formula  case  method  remark  C 1s core-level shift (CLS) referenced to the C atom with 3 H and one C as neighbors in an isolated AlMe2(OiPr) molecule [eV]
dried amorphous SiO₂ surface with strained, exposed Si and a free OH density of 1.4 nm⁻²  C atom (bonded to 3 H and C; one of 2 alike) of intact adsorbed AlMe2(OiPr), at a coverage of 0.69/nm²  PBEsol ΔSCF on r2SCAN+rVV10 geometries  not checked against measurements; one small patch, and a learned potential made the glass; the surface is metastable, as it has a lower form; at best metastable, as a reacted form is lower  0.52